Calculated properties

1. TaTiV3W (space group R3m, rhombohedral): vdW-DF2 (remark: doubtful: it includes the strain energy of another functional's geometry) energy relative to the composition-weighted average of Ta2V3W and Ti2V3W in their R-3m forms 0.437 meV per atom